[DFT-LDA] Al₃AsP₂ [P3m1]: electron effective mass = 0.32 m_e